Task: estimate the r²SCAN+rVV10 result for NH4TlCl3 (P1).
Answer: cell volume per atom 17.6 Å³/atom

Q: What does DFT-r2SCAN give for KFeZrS3 (Cmcm)?
A: The average partial charge on potassium by Bader partitioning is 0.84 e, the average partial charge on iron by Bader partitioning is 0.80 e, the average partial charge on zirconium by Bader partitioning is 2.03 e and the average partial charge on sulfur by Bader partitioning is -1.22 e.